Calculated properties

With PBE, we obtain for SnTe2O6 (space group Pa-3) a volume of 18 Å³ per atom.